hexagonal RhRu7 [P-6m2] by r²SCAN => density of states within about 0.2 eV of the Fermi energy 0.796 states/eV per atom
cubic CuAu [P2_13] by SG4 => density of states within about 0.2 eV of the Fermi energy 0.360 states/eV per atom
CaPd2P2 [P4/mmm] by HSE03+SOC => density of states within about 0.2 eV of the Fermi energy 0.278 states/eV per atom
CaPdAg4 [F-43m] by r²SCAN => density of states within about 0.2 eV of the Fermi energy 0.258 states/eV per atom, free-carrier plasma energy averaged over all directions 5.365 eV, direction-averaged resistivity scaling figure of merit (ρ_0λ) 15.32 10⁻¹⁶ Ω m²